First-principles data

Compound	Symmetry	Method	Formation energy [eV per atom]
CuPd5Sc2	Pbam, No. 55	r2SCAN meta-GGA	-0.83
CeGdZn2As2O2	P4mm	r2SCAN meta-GGA	-2.01
NpRb3Se8Y3	R-3m, No. 166	r²SCAN+rVV10	-1.95
AsKRb	Pmma, No. 51	r²SCAN+rVV10	-0.45
Ce3HfK4S8	R-3m, No. 166	r²SCAN+rVV10	-2.00
Ag2O7S2	P-1, No. 2	r2SCAN meta-GGA	-1.08
Co2Ta2Ti3	C2/m, No. 12	r2SCAN meta-GGA	-0.14
I4SnTl2	Cmmm, No. 65	r²SCAN+rVV10	-0.60
AuPd9Zn2	P4/mmm, No. 123	r2SCAN meta-GGA	-0.24
Ba6Ga2Zn	Immm, No. 71	r2SCAN meta-GGA	-0.21
Mn5Rh6Sb	Immm, No. 71	r2SCAN meta-GGA	-0.50
BaFeLa2S5	I4/mcm, No. 140	r2SCAN meta-GGA	-2.09
AgCaScSe3	P2_1/m, No. 11	r2SCAN meta-GGA	-1.58
HfKRbTe3	P2_1/m, No. 11	r²SCAN+rVV10	-1.17
Cr3Ni6Rh2	P-1	r2SCAN meta-GGA	0.02
Co2Ge3Y3	Cmcm, No. 63	r2SCAN meta-GGA	-0.73
CaCuZn2	R3m, No. 160	r2SCAN meta-GGA	-0.22
AlMg2Sc	Pmmm, No. 47	r2SCAN meta-GGA	-0.20
AuCl4Mn	C2/c, No. 15	r²SCAN+U+rVV10	-0.84
CrMnFeSi	F-43m	r2SCAN meta-GGA	-0.09
K3Sm2TbSe6	C2/m	r²SCAN+rVV10	-2.05
Cl2H2MnNiO2	P3m1, No. 156	r²SCAN+U+rVV10	-1.33
Ba4F19Zn6	I23, No. 197	r2SCAN meta-GGA	-3.16
In5Mg8Zn	I-4, No. 82	r2SCAN meta-GGA	-0.05
GeNdSc	I4/mmm, No. 139	r2SCAN meta-GGA	-0.84
CsNp2F7	Amm2	r²SCAN+U	-3.86
Ga2La2Si	Cmcm, No. 63	r2SCAN meta-GGA	-0.81
AuCuLa2	Pmc2_1, No. 26	r2SCAN meta-GGA	-0.52
Au5Si2Sr	Immm, No. 71	r2SCAN meta-GGA	-0.36
K2O4PmTb	P2/m, No. 10	r2SCAN meta-GGA	-2.94
YMn2AlO2(BO3)2	Pc	r²SCAN+U	-2.85
BaSr2PdO5	Immm	r2SCAN meta-GGA	-2.25